Within r²SCAN, Hf1 Mg1 O3 in R3c is found to have a Debye mean of the sound speeds of 4.06 km/s, a highest sound speed in any direction of 6.59 km/s, a lowest sound speed in any direction of 3.56 km/s, an acoustic impedance of a polycrystal of 47.1 MRayl and a least lattice thermal conductivity at 300 K by Cahill's model of 1.25 W/(m K).